Formula & Symmetry & Case & Functional & E$_{vac}$ − E$_{CBM}$ [eV] \\
\hline
Al2GaB3N3P3 & P31m & (10-10) surface, 4.8 Å film & PBE+D3(BJ) & 4.01 \\
InAl2SbAs2 & Imm2 & (100) surface, 10.5 Å film & r2SCAN+rVV10 & 4.29 \\